r2SCAN-D4//ωB97X-D3(BJ) run on gas-phase electron-impact dissociative ionization GaFCl + e⁻ → Cl⁺ + GaF + 2e⁻ (remark: not checked against measurements) finished: thermochemical threshold energy at 0 K = 15.11 eV
RPBE run on fluorite-type CoSi2, Si_Co defect (remark: not checked against measurements) finished: isotropic principal value of the elastic dipole (positive if it expands the crystal) = 8.2 eV
PBE0-D3(BJ) on r2SCAN+rVV10 geometries run on bond-switching model of amorphous SiO2 at normal density, one H2O molecule, in the ring of 7 Si and 7 O forming one cell's limiting constriction, whose centre lies 2.37 Å from the nearest atom of the undistorted network, shortest contact 1.72 Å for H···O (remark: not checked against measurements; the glass is a bond-switching model) finished: barrier to permeation (highest point of the easiest path through the glass, relative to the free gas) = 0.18 eV, barrier to diffusion (highest point of the easiest path through the glass, relative to the lowest site) = 0.67 eV
harmonic transition-state theory on r2SCAN+rVV10//rev-vdW-DF2 run on surface step Rh(CH2CHCH2)* + O* → Rh(CH2CHCH)* + OH* on the (211) face of rhodium (remark: the same calculation in rev-vdW-DF2 missed its lab check on barriers; the slab's lower magnetic state isn't used) finished: log10 of the forward rate constant in s⁻¹ (200 °C, per site at unit coverages) = -0.5, log10 of the forward rate constant in s⁻¹ (300 °C, per site at unit coverages) = 1.8, log10 of the forward rate constant in s⁻¹ (400 °C, per site at unit coverages) = 3.4, log10 of the backward rate constant in s⁻¹ (300 °C, per site at unit coverages) = 0.0
r2SCAN + Boltzmann transport with a constant mean free path run on LaNi2Si2 (I4/mmm), r2SCAN structure (remark: not checked against measurements) finished: transverse orbital magnetoresistance Δρ/ρ (averaged over three axes, with field times mean free path at 100 T nm) = 1.0 %, transverse orbital magnetoresistance Δρ/ρ (averaged over three axes, with field times mean free path at 1000 T nm) = 20 %, longitudinal orbital magnetoresistance Δρ/ρ (averaged over three axes, with field times mean free path at 100 T nm) = 0.36 %, longitudinal orbital magnetoresistance Δρ/ρ (averaged over three axes, with field times mean free path at 1000 T nm) = 7.0 %
LAK on r2SCAN geometries run on amorphous oxide of In and Ga in the atomic ratio 1:2, O atom (bonded to 3 Ga; 2.29 Å from the defect) at an O vacancy holding two H (charge 0; as two H on metals; the missing O was bonded to 4 Ga; nearest metals Ga at 1.6 Å, Ga at 2.1 Å, Ga at 2.3 Å, Ga at 2.3 Å and Ga at 3.2 Å) (remark: such values missed their lab check; a learned potential made the glass) finished: quadrupole coupling C_Q of ¹⁷O = 5.13 MHz
r2SCAN run on N vacancy with added 2 F near the interface of Al2O3 on GaN(0001), 1.5 Å deep in GaN, interface 1, Ga-face (0001) GaN/Al2O3 (remark: one site in one model; shallow levels aren't counted) finished: stable charge across the gap of GaN = 1 e
r2SCAN+rVV10 run on m-ZrO2 (-111) slab in vacuum (P21/c, 5 cation layers), each surface carrying 6 added H2O per 44 Å² (remark: not checked against measurements) finished: mean bond length in cation layer 1 (counted from the surface, mean of both faces) = 2.152 Å, mean bond length in cation layer 2 (counted from the surface, mean of both faces) = 2.142 Å, mean bond length in cation layer 3 (counted from the surface, mean of both faces) = 2.141 Å